Computed values

Crystal; Space group; Theory; V/N [Å³/atom]
KLa₂Ga₃GeAs₄O₂; P2₁/m; hybrid DFT (HSE06); 22.8
Li₄Ba₃As₄; Immm; DFT (r2SCAN); 24.4